Compound  Symmetry  Method  Change in cohesive energy on going from DFT to diffusion QMC [eV/atom]
cristobalite-type BPO4  I-4  diffusion Monte Carlo on cohesion (with LDA's fixed nodes, against r2SCAN)  -0.01
monobasic calcium phosphate  P-1  diffusion Monte Carlo on cohesion (with LDA's fixed nodes, against r2SCAN)  -0.05
barium orthoborate  R-3c  diffusion Monte Carlo on cohesion (with LDA's fixed nodes, against r2SCAN)  -0.11
antifluorite dipotassium monoxide  Fm-3m  diffusion Monte Carlo on cohesion (with LDA's fixed nodes, against r2SCAN)  0.04
Sr3Sc4O9  R3  diffusion Monte Carlo on cohesion (with LDA's fixed nodes, against r2SCAN)  -0.10
ordered BeTe0.75Se0.25  P-4m2  diffusion Monte Carlo on cohesion (with LDA's fixed nodes, against r2SCAN+rVV10)  -0.23
Sr2P2S6  P2_1/c  diffusion Monte Carlo on cohesion (with LDA's fixed nodes, against r2SCAN+rVV10)  -0.17
Li2O  Pnma  diffusion Monte Carlo on cohesion (with LDA's fixed nodes, against r2SCAN)  0.04
α-cesium monoantimonide  P2_12_12_1  diffusion Monte Carlo on cohesion (with LDA's fixed nodes, against r2SCAN)  0.07
tellurium(IV) fluoride  P2_12_12_1  diffusion Monte Carlo on cohesion (with LDA's fixed nodes, against r2SCAN+rVV10)  -0.25
MgAl10O16  R3m  diffusion Monte Carlo on cohesion (with LDA's fixed nodes, against r2SCAN)  0.00
3C-carborundum  -  diffusion Monte Carlo on cohesion (with LDA's fixed nodes, against r2SCAN)  0.04